When ScV2 (space group I4/mmm) is calculated with OFR2 (remark: doubtful: it includes the strain energy of another functional's geometry), the enthalpy of formation is 0.1 eV atom⁻¹.
When ZrTe3 (space group P2_1/m) is calculated with LAK (remark: doubtful: it includes the strain energy of another functional's geometry), the enthalpy of formation is -0.7 eV atom⁻¹.
When Ni8CuAu2 (space group C2/m) is calculated with optPBE-vdW (remark: doubtful: it includes the strain energy of another functional's geometry), the enthalpy of formation is 0.1 eV atom⁻¹.
When a free-standing 2D crystal of ZrSnS2Te2 (space group Pm) (1 layer thick) is calculated with rVV10, the enthalpy of formation is -0.6 eV atom⁻¹.
When LaAuO (space group R-3m) is calculated with r2SCAN+D3(BJ)-ATM, the enthalpy of formation is -2.3 eV atom⁻¹.
When Ta3W13 (space group Amm2) is calculated with MACE-MPA-0 (machine-learned potential), the enthalpy of formation is -0.1 eV atom⁻¹.
We ran HSE06 on TiW3 (space group Fm-3m) (remark: doubtful: it includes the strain energy of another functional's geometry) and found that its enthalpy of formation is 0.0 eV atom⁻¹.
When Cd2Zn4STe2Se3 (space group Cm) is calculated with PBEsol, the enthalpy of formation is -0.5 eV atom⁻¹.